Computed values

When a neutral Mg-on-Zn antisite (site 2 of 3) in MgCd2Zn3S6 in P3m1 (48-atom cell, from the pure elements) is calculated with HSE06 (remark: doubtful: it includes the strain energy of another functional's geometry), the formation enthalpy is -1.2 eV.
We ran r²SCAN on a neutral nitrogen vacancy in ordered Hf0.5Zr0.5N in Pmmn, No. 59 (32-atom supercell, elemental reference states) and found that its formation enthalpy is 3.7 eV.
When a neutral C interstitial in Hf4Nb2Al3C3 in C2/c (24-atom cell, from the pure elements) is calculated with r²SCAN (remark: doubtful: the cell, or its vacuum, may be too small for this result), the formation enthalpy is 1.1 eV.
When neutral platinum on the aluminum site (site 4 of 4) in TiWPt2Al4 in Pmm2, No. 25 (32-atom supercell, elemental reference states) is calculated with MACE-MPA-0 (machine-learned potential), the formation enthalpy is -0.1 eV.
We ran PBEsol on a neutral Zn vacancy (next to 4 Se) in Cd2Zn2SSe3 in Amm2 (32-atom cell, from the pure elements) and found that its formation enthalpy is 3.2 eV.
We ran PBEsol on a neutral arsenic vacancy (site 2 of 2) in Hg2AsCl2 in C2/m, No. 12 (40-atom supercell, elemental reference states) and found that its formation enthalpy is 1.7 eV.
When neutral gold on the lanthanum site (17-fold site) in La3Au8In3 in P-1, No. 2 (28-atom supercell, elemental reference states) is calculated with PET-OMat-S (machine-learned potential), the formation enthalpy is 3.1 eV.
When neutral tin on the tellurium site (site 4 of 4) in ordered Sn0.25Ge0.75Te in Pm, No. 6 (32-atom supercell, elemental reference states) is calculated with HSE06 (remark: doubtful: it includes the strain energy of another functional's geometry), the formation enthalpy is 1.5 eV.
When a neutral selenium vacancy (site 3 of 3) in a sheet of V2Se3 (30-atom simulation cell, V-rich chemical potentials) is calculated with r²SCAN+SOC (remark: doubtful: it includes the strain energy of another functional's geometry), the formation enthalpy is 0.3 eV.
We ran HSE06 on neutral aluminum on the yttrium site in Y3AlO6 in R-3, No. 148 (40-atom supercell, elemental reference states) (remark: doubtful: it includes the strain energy of another functional's geometry) and found that its formation enthalpy is 3.0 eV.
We ran PET-OMat-S (machine-learned potential) on a neutral sodium vacancy (site 3 of 4) in Na4MgSi2Se6 in C2, No. 5 (26-atom supercell, elemental reference states) and found that its formation enthalpy is 2.2 eV.
When a neutral O interstitial in EuFe4P12 in Im-3 (34-atom cell, from the pure elements) is calculated with r²SCAN (remark: doubtful: it includes the strain energy of another functional's geometry), the formation enthalpy is 0.1 eV.
We ran r²SCAN on a neutral selenium vacancy (site 1 of 2) in Sn5HgSe6 in C2/m, No. 12 (36-atom supercell, elemental reference states) and found that its formation enthalpy is 0.3 eV.
When neutral tantalum on the hafnium site in ordered HfTa0.5Nb1.5C3 in P-3m1, No. 164 (36-atom supercell, elemental reference states) is calculated with rev-vdW-DF2 (remark: doubtful: it includes the strain energy of another functional's geometry), the formation enthalpy is 0.9 eV.
We ran PBEsol on neutral interstitial calcium in Ca3Ag2Al9 in C2/m, No. 12 (28-atom supercell, elemental reference states) and found that its formation enthalpy is 1.9 eV.
We ran PBEsol on a neutral strontium vacancy in Sr2Pt3PdAl4 in P-4m2, No. 115 (30-atom supercell, elemental reference states) and found that its formation enthalpy is 3.2 eV.
We ran r²SCAN on neutral phosphorus on the boron site (site 1 of 4) in B4P3As in P3m1, No. 156 (32-atom supercell, elemental reference states) (remark: doubtful) and found that its formation enthalpy is 3.5 eV.
We ran r²SCAN+rVV10 on neutral copper on the indium site in CuInAl4O8 in F-43m, No. 216 (56-atom supercell, elemental reference states) and found that its formation enthalpy is 1.3 eV.
When a neutral Pt vacancy (next to 2 Ge and 10 Pt) in Pt5Ge in C2/m (36-atom cell, Pt-rich) is calculated with MS-PBEl (remark: doubtful: it includes the strain energy of another functional's geometry), the formation enthalpy is 0.9 eV.
When a neutral zirconium vacancy (site 2 of 3) in ordered Hf0.25Zr0.75Sb0.5As0.5 in P3m1, No. 156 (32-atom supercell, elemental reference states) is calculated with rev-vdW-DF2 (remark: doubtful: it includes the strain energy of another functional's geometry), the formation enthalpy is 2.9 eV.
When a neutral niobium vacancy in MgNbPt2 in P4/mmm, No. 123 (32-atom supercell, elemental reference states) is calculated with MACE-MPA-0 (machine-learned potential), the formation enthalpy is 2.3 eV.
We ran HSE06 on a neutral Sc vacancy (14-fold site) in Sc4ZrO in P-1 (36-atom cell, from the pure elements) (remark: doubtful: it includes the strain energy of another functional's geometry) and found that its formation enthalpy is 2.2 eV.
When neutral carbon on the nitrogen site in ZrMo3C2N2 in C2/m, No. 12 (32-atom supercell, elemental reference states) is calculated with r²SCAN+rVV10 (remark: doubtful: it includes the strain energy of another functional's geometry), the formation enthalpy is 1.9 eV.
We ran r²SCAN on a neutral indium vacancy (next to 6 As) in In6As5Sb in P-1, No. 2 (24-atom supercell, elemental reference states) (remark: doubtful: it includes the strain energy of another functional's geometry) and found that its formation enthalpy is 1.9 eV.